DFT results

clean Rh(111), Al atom (in AlCl2; bonded to 2 Cl, and to 3 Rh of the surface) of the adsorbed product of the step AlCl3 → AlCl2* + Cl*, coverage 1.01 × 10¹⁴ cm⁻² / r2SCAN on r2SCAN+rVV10 geometries (remark: the product may have lower forms) / Bader charge of Al (ground state) 2.14 e / Bader charge of Al (with the core hole, counting its charge) 1.50 e / adsorbate's gain of Bader electrons with the core hole (which overstates the charge transfer) 1.45
alpha-Al2O3, complex of substitutional Zn on the Al site and a vacancy on the O sublattice (Zn_Al–V_O), charge +1, atom: Al with 5 O at 1.79 to 1.94 Å, 2.1 Å from the defect / r²SCAN / Bader charge of Al (ground state) 2.49 e / change in the Bader charge of Al (from the perfect crystal) -0.03 e
0.25 ML O(hcp)/Ru(0001)-(2×2), Al atom (bonded to 2 H and N, and to O of the surface) of intact adsorbed AlH3(NMe3), coverage 0.99 × 10¹⁴ cm⁻² / r2SCAN on r2SCAN+rVV10 geometries (remark: at best metastable, as a reacted form is lower) / Bader charge of Al (ground state) 2.28 e / Bader charge of Al (with the core hole, counting its charge) 2.19 e / adsorbate's gain of Bader electrons with the core hole (which overstates the charge transfer) 0.62
clean Al(111), surface Al atom (bonded to 6 Al, and to F of the adsorbate; 0.4 Å above the adsorbate-free surface's top heavy atom) beside adsorbed atomic F, coverage 0.91 × 10¹⁴ cm⁻² / r2SCAN on r2SCAN+rVV10 geometries / Bader charge of Al (ground state) 1.02 e / Bader charge of Al (with the core hole, counting its charge) -0.14 e
Al atom dissolved interstitially in amorphous WO3, q = +3, cell-to-cell mean / r²SCAN (remark: a learned potential made the glass) / Bader charge of Al (at the transition state of migration) 2.60 e / net spin moment (at the transition state of migration) 0 μB / distance from Al to its nearest atom (at the transition state of migration) 1.77 Å / strain energy of the glass (at the transition state of migration) 6.38 eV
Al atom dissolved interstitially in amorphous Al3O3N, charge state +3, averaged over the lowest-energy site in each cell / r²SCAN (remark: a learned potential made the glass) / Bader charge of Al 2.55 e / net spin moment 0 μB
ZrHfO4 (Pc), complex of substitutional Al on the Hf site and a vacancy on the O sublattice (Al_Hf–V_O), polar orthorhombic phase, Hf and Zr in alternate (001) planes, charge +1, on the O site with 2 Hf at 2.04 to 2.13 Å and 1 Zr at 2.17 Å, atom: Al with 5 O at 1.83 to 1.93 Å, part of the defect / r²SCAN / Bader charge of Al (ground state) 2.49 e
AlN, substitutional S on the N site (S_N), charge +1, atom: Al with 3 N at 1.85 Å and 1 S at 2.26 Å, 2.3 Å from the defect / r²SCAN / Bader charge of Al (ground state) 2.39 e / change in the Bader charge of Al (from the perfect crystal) -0.01 e
amorphous Al2O3 sandwiched between two Pt(111) electrodes, Al atom (bonded to 4 O at 1.74 to 1.79 Å; 2.9 Å into the amorphous Al2O3 from the electrode's outer plane) in a stack / r²SCAN (remark: one small model of the interface) / Bader charge of Al (ground state) 2.57 e / gain of electrons on the atom with a core hole (in the bands within about 1 eV of the Fermi level) 0.00
single Al atom on unsupported 1H-phase WS2 monolayer with a W vacancy and three of the S atoms bonded to it also missing, cut from the upper face, relaxed adsorption configuration, approached from below / r2SCAN+rVV10 / Bader charge of Al 1.11 e / Hirshfeld moment of Al 0.47 μB / net spin moment 1 μB / shortest Al-S distance 2.34 Å / shortest Al-W distance 2.99 Å
fluorinated MgO(111), with 13.1 bridging F per nm², Al atom (bonded to 3 Cl, and to F of the surface) of intact adsorbed AlCl3, coverage 1.09 × 10¹⁴ cm⁻² / r2SCAN on r2SCAN+rVV10 geometries / Bader charge of Al (ground state) 2.40 e / Bader charge of Al (with the core hole, counting its charge) 2.61 e / adsorbate's gain of Bader electrons with the core hole (which overstates the charge transfer) 0.10
Al atom dissolved interstitially in amorphous Ga2O3, q = +1, cell-to-cell mean / r²SCAN (remark: a learned potential made the glass; charge or spin leaves the guest in some cells) / Bader charge of Al (at the start of migration) 2.58 e / net spin moment (at the start of migration) 0 μB / distance from Al to its nearest atom (at the start of migration) 1.77 Å / strain energy of the glass (at the start of migration) 7.38 eV